Calculated properties

Compound & Symmetry & System & Theory & Remark & Surface energy σ [J/m^2] \\
\hline
Mg$_{2}$STe(11$\bar{2}$0) surface & P3m1, trigonal & 4.3 Å film & DFT (r2SCAN) & doubtful: it includes the strain energy of another functional's geometry & 0.3 \\
RuIrSi4 & R-3m & (11-20) surface, 5.7 Å film & DFT-LDA & doubtful: it includes the strain energy of another functional's geometry & 1.8 \\
GaAlN$_{2}$(010) surface & Cm, monoclinic & 6.3 Å film & MACE-MPA-0+D3(BJ) (machine-learned potential) & - & 2.2 \\
HfTiNi2Sn2 & Pmn21 & (110) surface, 11.5 Å film & PET-OMat-S (machine-learned potential) & - & 1.9 \\